{"formula": "Li-Pd-In compound Li2PdIn", "sg": "F-43m", "case": "Ga substitutional on In, 1/8 substitution", "xc": "vdW-DF-C09", "density of states within about 0.4 eV of the Fermi level [states/eV per atom]": 0.369}
{"formula": "VSnS4 (vanadium tin sulfide)", "sg": "C2/m", "case": "sheet, 1L", "xc": "r2SCAN+rVV10", "density of states within about 0.2 eV of the Fermi level [states/eV per atom]": 0.304, "spin polarisation near the Fermi level [%]": 83.52, "largest spin moment on one atom [μB]": 1.159}
{"formula": "InS", "sg": "P-6m2", "case": "sheet, 1 layer", "xc": "PET-MAD-S 1.6+D3(BJ) (machine-learned potential)", "cleavage energy [J/m2]": 0.30}
{"formula": "Fe-Co-Ni compound Fe2CoNi", "sg": "P4/mmm", "case": "Au substitutional on Co, 25% Au-doped", "xc": "PBEsol", "lattice constant a [Å]": 3.571, "lattice constant c [Å]": 3.520, "mean distance from the doped site to its 12 nearest neighbours [Å]": 2.567, "change in volume per atom [%]": 4.410}